Q: What does r2SCAN give for NiPd7 (space group Fm-3m)?
A: The volume is 14.6 Å³ per atom.

Task: estimate the r2SCAN+U result for triclinic Zn2V3O8 (space group P1, No. 1).
Answer: volume 10.8 Å³ per atom